Crystal & Symmetry & Case & Method & Remark & Result \\
\hline
C3Ge3Si2 & Pm & - & DFT-LDA & - & mean density of states in a window of roughly ±0.2 eV centred on E_F 0.059 states/eV per atom \\
hexagonal nickel monoselenide & - & - & PBE+rVV10L & - & mean density of states in a window of roughly ±0.2 eV centred on E_F 0.628 states/eV per atom \\
NbW2 & I4/mmm & - & r2SCAN meta-GGA & - & mean density of states in a window of roughly ±0.2 eV centred on E_F 0.378 states/eV per atom; average electron speed at the Fermi level 8.393 10⁵ m/s \\
CoNiRuSi6 & P3m1 & +2% [1-100] uniaxial strain, lateral dimensions fixed & DFT (PBE) & - & mean density of states in a window of roughly ±0.2 eV centred on E_F 0.357 states/eV per atom \\
GeSe4Sn & P-3m1 & - & DFT-LDA & - & mean density of states in a window of roughly ±0.2 eV centred on E_F 0.306 states/eV per atom; Voigt–Reuss–Hill shear modulus 19.09 GPa; VRH Young's modulus 49.58 GPa; c11 116.3 GPa; c12 40.78 GPa; c13 27.76 GPa \\
Al3NPSb & Cm & +1% uniaxial strain along [100] & DFT-LDA & - & mean density of states in a window of roughly ±0.2 eV centred on E_F 0.175 states/eV per atom; ΔE vs. the undeformed cell 0.855 meV/atom; uniaxial stress σ (positive in tension) 1.477 GPa \\
Cu2MgO4Ti & P-6m2 & - & AM05 & doubtful & mean density of states in a window of roughly ±0.2 eV centred on E_F 0.492 states/eV per atom; largest single-site spin moment (m_max) 0.010 μ_B \\
BCoPt & Ima2 & - & PW91 & - & mean density of states in a window of roughly ±0.2 eV centred on E_F 0.878 states/eV per atom \\
cubic perovskite NbO3Sr & - & - & WC & - & mean density of states in a window of roughly ±0.2 eV centred on E_F 0.246 states/eV per atom \\
NbS4Sc & P2/m & under biaxial strain of +2.25% in the (100) plane & r2SCAN meta-GGA & - & mean density of states in a window of roughly ±0.2 eV centred on E_F 0.080 states/eV per atom \\
As2BaCuRu & I-4m2 & under biaxial strain of +1.5% in the (001) plane & WC & - & mean density of states in a window of roughly ±0.2 eV centred on E_F 0.699 states/eV per atom \\
B2 nickel monoaluminide & Pm-3m & under biaxial strain of +1.5% in the (001) plane & revPBE & - & mean density of states in a window of roughly ±0.2 eV centred on E_F 0.444 states/eV per atom; average electron speed at the Fermi level 7.023 10⁵ m/s; average in-plane stress (σ_xx + σ_yy)/2 (tensile > 0) 2.191 GPa \\
Al3CuNiRu3 & Amm2 & +1% biaxial (001) strain at constant perpendicular cell length & DFT (PBE) & - & mean density of states in a window of roughly ±0.2 eV centred on E_F 0.955 states/eV per atom; ΔE vs. the undeformed cell 3.508 meV/atom; average in-plane stress (σ_xx + σ_yy)/2 (tensile > 0) 4.237 GPa \\
AsB2In2P3 & Pmm2 & - & DFT (PBEsol) & - & mean density of states in a window of roughly ±0.2 eV centred on E_F 0.082 states/eV per atom \\
anti-CdI2-type dititanium monoxide & - & +1.5% biaxial (0001) strain at constant perpendicular cell length & DFT (PBE) & - & mean density of states in a window of roughly ±0.2 eV centred on E_F 0.375 states/eV per atom \\
AgCe2Li3 & R-3m & - & WC & - & mean density of states in a window of roughly ±0.2 eV centred on E_F 2.440 states/eV per atom; degree of spin polarisation around E_F 43.60 %; largest single-site spin moment (m_max) 0.846 μ_B \\